DFT results

Crystal; System; Method; Remark; Position of the +2/+1 defect level above the bixbyite In2O3 valence band maximum [eV]; Position of the +1/0 defect level above the bixbyite In2O3 valence band maximum [eV]
N in place of O close to the boundary between an amorphous Al2O3 film and the underlying bixbyite-structure In2O3(001); 0.1 Å away from interface 1, within the bixbyite In2O3; r²SCAN; "one site in one model; a metastable level in HSE06; includes a wider rearrangement of the stack; the same calculation in HSE06 missed its lab check"; 1.05; 0.31